First-principles data

DFT-PBEsol gives AlSc₂YN₄ [I-4m2] (+0.75% (001) biaxial strain) (remark: doubtful: the gap is so narrow that the bands may be inverted) a mh* (harmonic average over directions) of 0.376 m₀.

SevenNet-l3i5 (machine-learned potential) predicts that TaNbVN3 [P3m1] (at 4 GPa) has a cell volume per atom of 10.0 Å3/atom.